[HSE06] interstitial H near the interface of Al2O3 on cation-terminated In0.5Ga0.5As(001), 0.1 Å into the amorphous Al2O3 from interface 1, the upper cation-terminated (001) face of In0.5Ga0.5As against Al2O3, bonded to 1 O at charge +1, bonded to 1 O at charge -1 (remark: one site in one model; the H stays a proton, with its electrons on the stack's own atoms; this method missed its lab check): isotropic In-115 hyperfine coupling of the atom with the most spin (charge state 0) = 6137.4 MHz